Crystal & Space group & Method & ρλ along the worst axis [×10⁻¹⁶ Ω m²] \\
\hline
lanthanum titanium iridium silicide La₂TiIr₃Si₄ & No. 115 & r²SCAN & 32.2 \\
Sr6IrSb2 & P-62m & r2SCAN+rVV10 & 273 \\
magnesium iridium platinum germanide Mg₄IrPtGe₂ & No. 187 & r²SCAN & 703 \\
Y-Pt compound Y₃Pt₅ & No. 65 & r²SCAN & 21.0 \\
Y2Ni2B2CN & P4mm & r²SCAN & 15.6 \\
La-Ni-Cu compound La₈NiCu₂ & No. 12 & r²SCAN & 39.4 \\
Hf-Ti compound Hf₂Ti & No. 62 & r²SCAN & 26.2 \\
La-Co-Cu compound La₆Co₂Cu & No. 71 & r²SCAN & 33.4 \\